Sc2ZrZnN [P4/mmm] was studied in DFT (r2SCAN), where its interband ε2 averaged over 800–2500 nm equals 12.